Computed values

Calculations on the reaction O-InEt2* + NH3 → O-InEt(NH2)* + C2H6 (co-reactant's ligand exchange; following O-H* + InEt3 → O-InEt2* + C2H6; the grafted In is bonded to one O and one OH of the surface) on OH-terminated α-cristobalite SiO2(101) with 4.9 OH nm⁻² as single silanols (calculated in a cell of 1.63 square nanometers) with transition-state theory on rev-vdW-DF2//r2SCAN+rVV10 (remark: r2SCAN+rVV10 missed its lab check on barriers; a lower path may exist) yield a common logarithm of the reaction rate in s⁻¹ per open site under 1 Torr of reactant gas at 100 °C of -2.3, a common logarithm of the reaction rate in s⁻¹ per open site under 1 Torr of reactant gas at 200 °C of -1.3, a common logarithm of the reaction rate in s⁻¹ per open site under 1 Torr of reactant gas at 300 °C of -0.5, a common logarithm of the reaction rate in s⁻¹ per open site under 1 Torr of reactant gas at 400 °C of 0.0, a log10(k/s⁻¹) from the adsorbed state at 100 °C of -0.7 and a log10(k/s⁻¹) from the adsorbed state at 200 °C of 2.2.